yttrium oxyfluoride (space group Fddd, No. 70) was studied in r²SCAN, where its energy offset between the first and second valence bands equals 0.00 eV. Within r2SCAN+rVV10, C<sub>10</sub>H<sub>10</sub>N<sub>4</sub>OS (space group P-1, No. 2) is found to have an energy offset between the first and second valence bands of 0.16 eV. Within r2SCAN+rVV10, the calcium cerium silver bromide CaCeAg<sub>2</sub>Br<sub>8</sub> (space group P2/m, No. 10) is found to have an energy offset between the first and second valence bands of 0.19 eV. Within r2SCAN+rVV10, Tl3SeF (space group P21/m) is found to have an energy offset between the first and second valence bands of 0.70 eV. Within r²SCAN, the Nb-Co-Ir-Sn compound Nb<sub>2</sub>CoIrSn<sub>2</sub> (space group Pm, No. 6) is found to have an energy offset between the first and second valence bands of 0.00 eV. the strontium bismuth sulfide SrBi<sub>2</sub>S<sub>4</sub> (space group Cmcm, No. 63) was studied in r2SCAN+rVV10, where its energy offset between the first and second valence bands equals 0.09 eV. Within r²SCAN, NaPtPS<sub>4</sub> (space group I4/mcm, No. 140) is found to have an energy offset between the first and second valence bands of 0.43 eV. Within r²SCAN, Pb3P4O13 (space group P-1) is found to have an energy offset between the first and second valence bands of 0.00 eV. RBBF (space group R-3c, No. 167) was studied in r²SCAN, where its energy offset between the first and second valence bands equals 0.00 eV. Within r2SCAN+rVV10, the strontium cadmium chloride SrCdCl<sub>4</sub> (space group I4<sub>1</sub>/a, No. 88) is found to have an energy offset between the first and second valence bands of 0.00 eV. Within r2SCAN+rVV10, the rubidium terbium cadmium telluride RbTbCdTe<sub>3</sub> (space group Cmcm, No. 63) is found to have an energy offset between the first and second valence bands of 0.05 eV. the rubidium lithium indium phosphide Rb<sub>2</sub>LiInP<sub>2</sub> (space group Ibam, No. 72) was studied in r2SCAN+rVV10, where its energy offset between the first and second valence bands equals 0.12 eV. C<sub>5</sub>H<sub>4</sub>O<sub>3</sub> (space group P2<sub>1</sub>2<sub>1</sub>2<sub>1</sub>, No. 19) was studied in r2SCAN+rVV10, where its energy offset between the first and second valence bands equals 0.00 eV. C15H20O4S (space group P-1) was studied in r2SCAN+rVV10, where its energy offset between the first and second valence bands equals 0.24 eV. Ba<sub>2</sub>YO<sub>3</sub>F (space group P4/nmm, No. 129) was studied in r²SCAN, where its energy offset between the first and second valence bands equals 0.00 eV. the palladium vanadium sulfide Pd<sub>3</sub>V<sub>2</sub>S<sub>8</sub> (space group Pbam, No. 55) was studied in r²SCAN, where its energy offset between the first and second valence bands equals 0.00 eV.